Simulation summary

[collision-limit rate theory on r2SCAN-D4//ωB97X-D3(BJ)] gas-phase proton-transfer reaction Pt(NH2)Cl(CO)2 + NH3 → Pt(NH2)2(CO)2 + HCl (remark: the same calculation in ωB97M-V missed its lab check on rates; no saddle was found, and the real rate may be far lower): upper-bound log₁₀[k∞(100 °C)/(cm³ molec⁻¹ s⁻¹)] = -22.1, upper-bound log₁₀[k∞(200 °C)/(cm³ molec⁻¹ s⁻¹)] = -19.4, upper-bound log₁₀[k∞(300 °C)/(cm³ molec⁻¹ s⁻¹)] = -17.7, upper-bound log₁₀[k∞(400 °C)/(cm³ molec⁻¹ s⁻¹)] = -16.4
[collision-limit rate theory on r2SCAN-D4//ωB97X-D3(BJ)] gas-phase ligand exchange Co(tmeda)Cl2 + Al(C2H5)3 → Co(tmeda)(C2H5)Cl + Al(C2H5)2Cl, tmeda: tetramethylethylenediamine (remark: not checked against measurements; no saddle was found, and the real rate may be far lower; a second search found a slower path, over a saddle): upper-bound log₁₀[k∞(100 °C)/(cm³ molec⁻¹ s⁻¹)] = -11.7, upper-bound log₁₀[k∞(200 °C)/(cm³ molec⁻¹ s⁻¹)] = -11.1, upper-bound log₁₀[k∞(300 °C)/(cm³ molec⁻¹ s⁻¹)] = -10.7, upper-bound log₁₀[k∞(400 °C)/(cm³ molec⁻¹ s⁻¹)] = -10.5
[collision-limit rate theory on PBE0-D3(BJ)//ωB97X-D3(BJ)] gas-phase proton-transfer reaction NiClF + HF → NiF2 + HCl (remark: the same calculation in ωB97M-V missed its lab check on rates; no saddle was found, and the real rate may be far lower): upper-bound log₁₀[k∞(100 °C)/(cm³ molec⁻¹ s⁻¹)] = -16.8, upper-bound log₁₀[k∞(200 °C)/(cm³ molec⁻¹ s⁻¹)] = -15.2, upper-bound log₁₀[k∞(300 °C)/(cm³ molec⁻¹ s⁻¹)] = -14.2, upper-bound log₁₀[k∞(400 °C)/(cm³ molec⁻¹ s⁻¹)] = -13.4
[collision-limit rate theory on r2SCAN-D4//ωB97X-D3(BJ)] the gas-phase ligand exchange TiHI3 + AlH3 → TiH2I2 + AlH2I (remark: not checked against measurements; no saddle was found, and the real rate may be far lower; the pair may be trapped as a complex): upper-bound log₁₀[k∞(100 °C)/(cm³ molec⁻¹ s⁻¹)] = -14.8, upper-bound log₁₀[k∞(200 °C)/(cm³ molec⁻¹ s⁻¹)] = -13.2, upper-bound log₁₀[k∞(300 °C)/(cm³ molec⁻¹ s⁻¹)] = -12.2, upper-bound log₁₀[k∞(400 °C)/(cm³ molec⁻¹ s⁻¹)] = -11.5
[collision-limit rate theory on r2SCAN-D4//ωB97X-D3(BJ)] gas-phase protolysis Co(tmeda)Cl2 + (CH3)3CNH2 → Co((CH3)3CNH)(tmeda)Cl + HCl, tmeda: tetramethylethylenediamine (remark: the same calculation in ωB97M-V missed its lab check on rates; no saddle was found, and the real rate may be far lower): upper-bound log₁₀[k∞(100 °C)/(cm³ molec⁻¹ s⁻¹)] = -27.8, upper-bound log₁₀[k∞(200 °C)/(cm³ molec⁻¹ s⁻¹)] = -24.3, upper-bound log₁₀[k∞(300 °C)/(cm³ molec⁻¹ s⁻¹)] = -22.0, upper-bound log₁₀[k∞(400 °C)/(cm³ molec⁻¹ s⁻¹)] = -20.4
[collision theory for hard spheres 5 Å across] oxidative addition of PH3 to Ir(acac)(CO) to form IrH(acac)(PH2)(CO) in the gas phase, acac: acetylacetonate (remark: not checked against measurements; no saddle was found, and the real rate may be far lower; may be far slower at low pressure): upper-bound log₁₀[k∞(100 °C)/(cm³ molec⁻¹ s⁻¹)] = -9.4, upper-bound log₁₀[k∞(200 °C)/(cm³ molec⁻¹ s⁻¹)] = -9.3, upper-bound log₁₀[k∞(300 °C)/(cm³ molec⁻¹ s⁻¹)] = -9.3, upper-bound log₁₀[k∞(400 °C)/(cm³ molec⁻¹ s⁻¹)] = -9.3
[collision theory for hard spheres 5 Å across] gas-phase oxygen transfer IrCp + N2O → IrOCp + N2 (remark: not checked against measurements; no saddle was found, and the real rate may be far lower; needs a change of spin, so may be far slower): singlet-channel upper bound on log₁₀[k∞(100 °C)/(cm³ molecule⁻¹ s⁻¹)] = -9.4, singlet-channel upper bound on log₁₀[k∞(200 °C)/(cm³ molecule⁻¹ s⁻¹)] = -9.4, singlet-channel upper bound on log₁₀[k∞(300 °C)/(cm³ molecule⁻¹ s⁻¹)] = -9.4, singlet-channel upper bound on log₁₀[k∞(400 °C)/(cm³ molecule⁻¹ s⁻¹)] = -9.3
[collision-limit rate theory on ωB97M-V//ωB97X-D3(BJ)] gas-phase protolysis Ir(acac)(cod) + (CH3)3CNH2 → Ir((CH3)3CNH)(cod) + Hacac, Hacac: acetylacetone (enol), acac: acetylacetonate, cod: 1,5-cyclooctadiene (remark: this method missed its lab check on rates; no saddle was found, and the real rate may be far lower): upper-bound log₁₀[k∞(100 °C)/(cm³ molec⁻¹ s⁻¹)] = -30.0, upper-bound log₁₀[k∞(200 °C)/(cm³ molec⁻¹ s⁻¹)] = -25.5, upper-bound log₁₀[k∞(300 °C)/(cm³ molec⁻¹ s⁻¹)] = -22.5, upper-bound log₁₀[k∞(400 °C)/(cm³ molec⁻¹ s⁻¹)] = -20.5
[collision-limit rate theory on PW6B95-D3(BJ)//ωB97X-D3(BJ)] the gas-phase ligand exchange ZrH3Cl + AlH3 → ZrH4 + AlH2Cl (remark: not checked against measurements; no saddle was found, and the real rate may be far lower; the pair may be trapped as a complex): upper-bound log₁₀[k∞(100 °C)/(cm³ molec⁻¹ s⁻¹)] = -18.2, upper-bound log₁₀[k∞(200 °C)/(cm³ molec⁻¹ s⁻¹)] = -16.3, upper-bound log₁₀[k∞(300 °C)/(cm³ molec⁻¹ s⁻¹)] = -15.1, upper-bound log₁₀[k∞(400 °C)/(cm³ molec⁻¹ s⁻¹)] = -14.2
[collision theory for hard spheres 5 Å across] the gas-phase protolysis Al(CH3)3 + CH3C(O)OH → Al(CH3C(O)O)(CH3)2 + CH4 (remark: not checked against measurements; no saddle was found, and the real rate may be far lower): upper-bound log₁₀[k∞(100 °C)/(cm³ molec⁻¹ s⁻¹)] = -9.4, upper-bound log₁₀[k∞(200 °C)/(cm³ molec⁻¹ s⁻¹)] = -9.4, upper-bound log₁₀[k∞(300 °C)/(cm³ molec⁻¹ s⁻¹)] = -9.3, upper-bound log₁₀[k∞(400 °C)/(cm³ molec⁻¹ s⁻¹)] = -9.3
[collision-limit rate theory on r2SCAN-D4//ωB97X-D3(BJ)] gas-phase abstraction Si(CH3)3(N(CH3)2) + Br → Si(CH3)3(N(CH2)(CH3)) + HBr (remark: no saddle was found, and the real rate may be far lower): upper-bound log₁₀[k∞(100 °C)/(cm³ molec⁻¹ s⁻¹)] = -9.5, upper-bound log₁₀[k∞(200 °C)/(cm³ molec⁻¹ s⁻¹)] = -9.4, upper-bound log₁₀[k∞(300 °C)/(cm³ molec⁻¹ s⁻¹)] = -9.4, upper-bound log₁₀[k∞(400 °C)/(cm³ molec⁻¹ s⁻¹)] = -9.4
[collision-limit rate theory on PW6B95-D3(BJ)//ωB97X-D3(BJ)] gas-phase ligand exchange Co(tmeda)Cl2 + SiH3N(CH3)2 → Co(N(CH3)2)(tmeda)Cl + SiH3Cl, tmeda: tetramethylethylenediamine (remark: not checked against measurements; no saddle was found, and the real rate may be far lower): upper-bound log₁₀[k∞(100 °C)/(cm³ molec⁻¹ s⁻¹)] = -22.9, upper-bound log₁₀[k∞(200 °C)/(cm³ molec⁻¹ s⁻¹)] = -20.2, upper-bound log₁₀[k∞(300 °C)/(cm³ molec⁻¹ s⁻¹)] = -18.4, upper-bound log₁₀[k∞(400 °C)/(cm³ molec⁻¹ s⁻¹)] = -17.2